DFT results

According to HSE06 hybrid DFT, N on the S site in wurtzite-kesterite Cu2ZnSiS4 (2a position with (x, y, z) = (0.16, 0.17, 0.5)) (remark: further charges may be stable) has a transition level above valence band (0/-1) of 0.63 eV and a transition level below conduction band (0/-1) of 2.42 eV.
According to HSE06 hybrid DFT, F on O's site in LiInMo3O8 (P3m1) (site 3d at 0.16 0.84 0.78) (remark: further charges may be stable) has a transition level above valence band (+1/0) of 2.11 eV and a transition level below conduction band (+1/0) of 0.58 eV.
At the r2SCAN with HSE06 band edges level, H at an interstitial site in orthorhombic cordierite Mg2Al4Si5O18 shows a transition level above valence band (+1/-1) of 4.66 eV and a transition level below conduction band (+1/-1) of 2.06 eV.
At the PBE0 level, La on Hf's site in HfSiO4 (I41/amd) shows a transition level above valence band (+1/0) of 0.71 eV and a transition level above valence band (0/-1) of 0.90 eV.